{"formula": "CoSb2O3Br2", "sg": "P-1", "xc": "r2SCAN+rVV10", "quadrupole coupling of ¹²¹Sb [mm/s]": 16.28}
{"formula": "GdSbO2Br2", "sg": "P4mm", "xc": "r2SCAN+rVV10", "quadrupole coupling of ¹²¹Sb [mm/s]": 4.31}
{"formula": "β-antimony tribromide", "xc": "r2SCAN+rVV10", "quadrupole coupling of ¹²¹Sb [mm/s]": 8.99}
{"formula": "Li3SbBr6", "sg": "C2/m", "xc": "r2SCAN+rVV10", "quadrupole coupling of ¹²¹Sb [mm/s]": 0.30}